Q: What does r2SCAN+rVV10 give for SnCuCoSc (space group F4̄3m)?
A: The DOS within ~0.4 eV of EF is 0.694 states/eV per atom.